Calculated properties

Crystal  Space group  Functional  Remark  Result
ordered Sr0.5Ca0.5Cd  Amm2  DFT-PBEsol  -  Poisson's ratio (Voigt–Reuss–Hill average) 0.319; polycrystalline P-wave velocity 3.063 km s⁻¹; isotropic aggregate VS 1.581 km s⁻¹; θD from elastic constants 167.2 K
Fe3Ni5  P2/m  DFT-PBEsol  -  Poisson's ratio (Voigt–Reuss–Hill average) 0.305; polycrystalline P-wave velocity 6.247 km s⁻¹; isotropic aggregate VS 3.307 km s⁻¹; θD from elastic constants 499.5 K
CaTiIrIn  F-43m  DFT-PBEsol  -  Poisson's ratio (Voigt–Reuss–Hill average) 0.367; polycrystalline P-wave velocity 4.337 km s⁻¹; isotropic aggregate VS 1.988 km s⁻¹; θD from elastic constants 255.2 K
CsBeAs  P4/nmm  DFT-PBEsol  doubtful: two programs disagree under PBEsol  Poisson's ratio (Voigt–Reuss–Hill average) 0.105